Calculated properties

Al on Mg's site in MgO (space group Fm-3m) (charge +1, no free-carrier scattering, 1e20 defects/cm³) was studied in r²SCAN + T-matrix and Boltzmann transport (remark: this method missed its lab check on dopants that give free carriers), where its lattice thermal conductivity at 300 K (with only the defect's mass change) equals 53.6 W/(m K).